{"compound": "zinc-blende Al0.75Sc0.25N with charge-compensating vacancies on 2.08% of the cation sublattice and 2.08% of the N sublattice", "system": "σ = 0, single SQS configuration, Al35Sc12N47", "method": "r2SCAN", "lattice constant a [Å]": 4.498}
{"compound": "a (100) superlattice of anatase TiO2 and ZrO2", "system": "2 and 2 cation planes in turn, stress-free, space group P2/c, the ideal anatase cell's axes", "method": "r²SCAN+rVV10", "remark": "not checked against measurements", "lattice constant a [Å]": 3.858, "lattice constant b [Å]": 3.938, "lattice constant c [Å]": 10.183, "volume per formula unit [Å³]": 38.67, "largest deviation of a cell angle from 90° [degrees]": 0.8}
{"compound": "Al0.75Sc0.25N in the flat-layer P6_3/mmc-type hexagonal structure (planarity imposed), cation sites 6.25% occupied by Hf and 2.08% vacant for charge neutrality", "system": "on a wurtzite-phase (0001) template at +2% epitaxial strain, single quasirandom Al32Sc12Hf3N48 supercell", "method": "r²SCAN+rVV10", "remark": "not checked against measurements", "lattice constant a [Å]": 3.339, "lattice constant c [Å]": 4.402}
{"compound": "Zn0.67Mg0.33O in the flat-layer P6_3/mmc-type hexagonal structure (planarity imposed), cation sites 8.33% occupied by Al and 4.17% vacant for charge neutrality", "system": "σ = 0, single SQS configuration, Zn26Mg16Al4O48", "method": "r2SCAN", "remark": "not checked against measurements", "lattice constant a [Å]": 3.418, "lattice constant c [Å]": 4.324}